Calculated properties

Formula, System, Theory, Remark, "Reaction energy of filling the O vacancy (negative if favourable) (from ½Cl2, charge 0 when empty and +1 when filled, Fermi level at the conduction band minimum) [eV]", "Reaction energy of filling the O vacancy (negative if favourable) (from ½Cl2, charge +2 when empty and +1 when filled, Fermi level at the conduction band minimum) [eV]"
Cl_O in amorphous In-Ga oxide (In:Ga = 1:5), "O site originally coordinated by three Ga atoms at 1.87, 1.91 and 1.92 Å", HISS, a learned potential made the glass; not checked against measurements; one site in one model; includes a lasting rearrangement of the glass, -1.56, -1.90